DFT results

1. hydroxylated α-Al2O3(0001), with 15.3 bridging OH per nm², C atom (bonded to 2 F, and to O of the surface) of intact adsorbed CF2, coverage 0.73 per nm²: r²SCAN+rVV10 shortest bond length C-F 1.39 Å, longest bond length C-F 1.40 Å, bond length C-O (to the surface) 1.57 Å, height above the adsorbate-free surface's top heavy atom 1.6 Å